Q: What does G0W0@ωB97X-D3(BJ)//ωB97X-D3(BJ) give for gaseous Ga(OH2) (name: aquagallium) (remark: not checked against measurements)?
A: The binding energy of occupied level 1 (counted from the highest, with levels of like energy grouped) is 5.1 eV, the binding energy of occupied level 2 (counted from the highest, with levels of like energy grouped) is 10.1 eV, the binding energy of occupied level 3 (counted from the highest, with levels of like energy grouped) is 11.0 eV, the binding energy of occupied level 4 (counted from the highest, with levels of like energy grouped) is 13.8 eV, the binding energy of occupied level 5 (counted from the highest, with levels of like energy grouped) is 16.0 eV and the binding energy of occupied level 6 (counted from the highest, with levels of like energy grouped) is 19.9 eV.

Q: What does rev-vdW-DF2 give for an ordered monolayer of the phosphonic acid C11H25O3P (R-PO(OH)2 → RPO3H* + H*, R = undecyl, H* on a surface anion) on bare wurtzite ZnO(10-10) (2.39 molecules per nm², 2 per cell) (remark: this kind of calculation missed its lab check; protons moved, so the layer isn't quite the equation's product)?
A: The monolayer thickness (from the uncoated surface's top atom to the molecules', not counting H) is 9.5 Å.

Q: What does HSE06 on r2SCAN geometries give for the O primary knock-on atom (PKA) in IGZO (layered, Ga/Zn ordered, cell edges b < a < c, bound to 1 Ga and 3 In, 182 atoms in the cell, 0 K, PKA direction some 3° off [-100] (28° from the nearest bond direction), aimed 1.1 Å wide of the In atom 2.0 Å ahead, one 22.6 eV recoil trajectory) (remark: not checked against measurements; may depend on the k-points and the cell's size)?
A: The energy stored in the relaxed damage is 5.92 eV.

Task: estimate the DFT-PBEsol result for a single W adatom on the W/Cu(111) surface alloy with 25% W in the top layer (remark: not checked against measurements; the adatom is metastable, as it's lower once it enters or rearranges the surface; it may sink or react before it hops; the adatom is partly embedded, or the surface buckles under it; the added element's arrangement is assumed).
Answer: hopping diffusion barrier in the easiest direction 0.466 eV and barrier for exchange with a surface atom 0.793 eV

Task: estimate the PBEsol on rescaled r2SCAN geometries (VASP) result for manganese on an indium site at a coherent twin boundary (CTB) on (111) in indium phosphide (F-43m, #216) (twinned by rotation, not reflection, net charge -1) (remark: not checked against measurements; a relaxation didn't converge; uncertain by about 0.005 eV from the potential step across the fault).
Answer: segregation energy (on the site nearest the fault plane, negative if bound, from the side of the polar fault on which the guest's energy is lower) 0.007 eV and segregation energy (on the lowest site near the fault, negative if bound, from the side of the polar fault on which the guest's energy is lower) -0.001 eV

Task: estimate the DFT (r2SCAN) result for an In atom (bonded to 6 O at 2.09 to 2.62 Å) in amorphous In-Ga oxide (In:Ga = 1:2) (defect-free, quenched sample 3) (remark: such values missed their lab check, which had only other elements; a learned potential made the glass).
Answer: quadrupole coupling C_Q of ¹¹⁵In 272 MHz and field-gradient asymmetry η 0.70

Q: What does LAK on r2SCAN geometries give for diamond (Fd-3m) with Sb on 3.12% of the C sites (5.5×10²¹ cm⁻³) (periodic array of neutral dopants, at the undoped r2SCAN lattice, no spin-orbit coupling) (remark: the same calculation in HSE06 missed its lab check)?
A: The theoretical change in the band gap (undoped host with as many electrons in jellium) is -0.030 eV, the optical effective mass (undoped host with as many electrons in jellium) is 0.461 m_e and the unscreened plasma energy (undoped host with as many electrons in jellium) is 4.07 eV.

Q: What does r2SCAN+rVV10 give for the etch step (*Ge)2(*GeH)GeBr + HBr(g) → (*Ge)(*GeH)GeBr2 + *GeH (HBr breaking the Ge-Ge back bond) on hydrogen-passivated Ge(100)-2×1 surface with one hydrogen atom on each dimer atom (periodic slab with a lateral area of 1.28 nm²) (remark: its k-points omit Γ, so the gap may be too wide)?
A: The highest occupied level of the slab (before the step, relative to vacuum) is -5.21 eV, the lowest unoccupied level of the slab (before the step, relative to vacuum) is -3.82 eV, the highest occupied level of the slab (after the step, with any gaseous product gone, relative to vacuum) is -5.47 eV and the lowest unoccupied level of the slab (after the step, with any gaseous product gone, relative to vacuum) is -4.10 eV.

Q: What does rev-vdW-DF2 give for gaseous Fe(C11H19Si)2 (C11H19Si has SMILES CC1(C)C=C[C-]([Si](C)(C)C)C=C1) (from the solid, SG P21/c, 8 formula units in the primitive cell)?
A: The dipole moment is 0.60 D and the mean Fe-C bond length is 2.072 Å.

Q: What does HSE06 on r2SCAN geometries give for H interstitial at the perfect screw (0°) dislocation in zinc telluride (F-43m, #216) (Burgers vector 1/2⟨110⟩, line along ⟨110⟩, lowest-energy core found, one defect per 17.3 Å of dislocation line) (remark: not checked against measurements)?
A: The most stable charge state (at the core, Fermi level at mid-gap) is -1 e, the most stable charge state (in the bulk, Fermi level at mid-gap) is 1 e, the transition level above the bulk valence band (+1/-1, at the core) is 0.85 eV and the transition level above the bulk valence band (+1/-1, in the bulk) is 1.14 eV.

Q: What does PBEsol ΔSCF on r2SCAN+rVV10 geometries give for a C atom (in a molecule with no bond to the surface; bonded to 2 H and 2 C; 2.4 Å above the adsorbate-free surface's top heavy atom) of intact adsorbed Ru(EtCp)2 on Si3N4 (amorphous, 4.3 NH2 + 4.3 NH per nm²) (surface coverage 0.86 nm⁻²) (remark: its lab check passed, but had no case like this; one small patch, and a learned potential made the glass; the surface is metastable, as it has a lower form)?
A: The core-level C 1s binding energy (from the vacuum level of the adsorbate-free surface, calibrated to one measured line) is 289.53 eV.

Task: estimate the RPBE result for Pd grain-boundary diffusion in fcc Rh along the Σ5 (310)[001] symmetric tilt boundary (remark: the same calculation in r2SCAN missed its lab check).
Answer: segregation energy from its most stable site in bulk Rh (negative if bound) -0.36 eV

Q: What does DFT (r2SCAN) give for H interstitial in amorphous In-Al-Zn-O (In:Al:Zn = 3:1:2) (charge state +1, H forms a hydroxyl on an O with one Zn (2.09 Å) and two In neighbours (2.19, 2.23 Å), nearest other O 1.57 Å from H) (remark: a learned potential made the glass; this method's wavenumbers just missed their lab check)?
A: The harmonic O-H stretch wavenumber is 2672 cm-1, the O-H bond length is 1.019 Å and the Bader charge of H is 0.61 e.

Task: estimate the binary-encounter-Bethe (BEB) theory on G0W0 levels//ωB97X-D3(BJ) result for gaseous AlMe(Me-amd) (name: (N,N'-dimethylacetamidinato)(methyl)aluminium) (remark: not checked against measurements).
Answer: total electron-impact ionization cross section at 8 eV 0.543 Å², total electron-impact ionization cross section at 10 eV 1.38 Å², total electron-impact ionization cross section at 12 eV 2.41 Å², total electron-impact ionization cross section at 15 eV 4.73 Å², total electron-impact ionization cross section at 20 eV 9.63 Å² and total electron-impact ionization cross section at 30 eV 16.5 Å²

Q: What does HSE06 ΔSCF on r2SCAN+rVV10 geometries give for an O atom (bonded to P, and to Si of the surface) of intact adsorbed BuPO3H2 on amorphous SiO2 with 4.1 F per nm² (coverage 0.69 per nm²) (remark: not checked against measurements; one small patch, and a learned potential made the glass; the surface is metastable, as it has a lower form)?
A: The core-level O 1s binding-energy shift (relative to O bonded to P in gaseous BuPO3H2) is 2.66 eV.

Q: What does hybrid DFT (HSE06) give for Nb_Al in InAl7N8 (Cm, #8) (ordered alloy, Wyckoff position 4b, coordinated by 4 N at an average distance of 1.90 Å) (remark: less sure for a partly filled d or f shell; the host's gap may be too narrow)?
A: The transition level above valence band (+2/+1) is 2.56 eV, the transition level below conduction band (+2/+1) is 1.98 eV, the transition level above valence band (+1/0) is 3.40 eV and the transition level below conduction band (+1/0) is 1.14 eV.